{"formula": "CoNi₃Cu₂", "sg": "P-3m1, no. 164", "case": "(0001) surface plane, 12.2 Å film", "xc": "HSE06", "calculated band gap [eV]": 0.0}
{"formula": "Pt₄Pd₄Bi", "sg": "I4/mmm, no. 139", "case": "(100) surface plane, 8.5 Å film", "xc": "HSE06", "calculated band gap [eV]": 0.0}
{"formula": "Ba₂Cu₂HfS₅", "sg": "C2/m, no. 12", "case": "(010) surface plane, 3.9 Å film", "xc": "HISS", "calculated band gap [eV]": 3.3}
{"formula": "ZrNbSn₂Te₄Se₄", "sg": "Pm, no. 6", "xc": "rev-vdW-DF2", "calculated band gap [eV]": 0.0}
{"formula": "Au₈Ag₃In₂", "sg": "Cmmm, no. 65", "case": "(110) surface plane, 14.0 Å film", "xc": "PBEsol", "calculated band gap [eV]": 0.0}
{"formula": "TaAl₆", "case": "(101) surface slab, about 8 Å thick ({771} on the underlying cubic axes), with In for the outermost Al", "xc": "HSEsol", "calculated band gap [eV]": 0.0}
{"formula": "Ta₄Mo", "sg": "R-3m, no. 166", "case": "(0001) surface plane, 4.7 Å film", "xc": "HSE06", "calculated band gap [eV]": 0.0}
{"formula": "Ti₅In₂Sb", "sg": "I4/mmm, no. 139", "case": "(100) surface plane, 6.2 Å film", "xc": "HSE06", "calculated band gap [eV]": 0.0}